DFT results

With DFT-PBEsol, we obtain for the band of the bend of SiH bonded to three Si (6 modes per cell) at the reacting site after the step SiHCl3(g) → SiHCl2* + Cl* (at two bonded surface atoms (bare Si and bare Si)) on Si(110) with adsorbed H covering the rest of the surface (cell area 1.3 nm²) (remark: not checked against measurements; the product may have lower forms) an IR intensity per cell from the dynamic dipole normal to the surface of 2.4 km/mol.